{"compound": "amorphous SiO2 with 4.1 OH per 100 Å² of surface", "system": "reaction W(CO)6 → W(CO)5* + CO, 1.45 nm² supercell", "method": "HSE06-D3(BJ)//r²SCAN+rVV10", "remark": "r2SCAN+rVV10 missed its lab check on barriers; one patch of a glass that a learned potential made; the slab has a lower form", "activation barrier (from the adsorbed state) [eV]": 1.36, "transition-state energy (relative to the separated reactants) [eV]": 0.44}
{"compound": "otherwise hydrogen-covered silicon (001)-(2×1) surface", "system": "reaction SiH3Cl(g) → SiH3* + Cl* (dissociative adsorption) at the two atoms of one dimer (bare Si and bare Si), 2.36 nm² surface cell", "method": "HSE06-D3(BJ)//r²SCAN+rVV10 with a ωB97M-V cluster correction", "remark": "r2SCAN+rVV10 missed its lab check on barriers", "activation barrier (from the adsorbed state) [eV]": 0.31, "transition-state energy (relative to the separated reactants) [eV]": -0.31, "reverse barrier [eV]": 2.22, "overall barrier (largest rise from any state to a later one) [eV]": 0.31}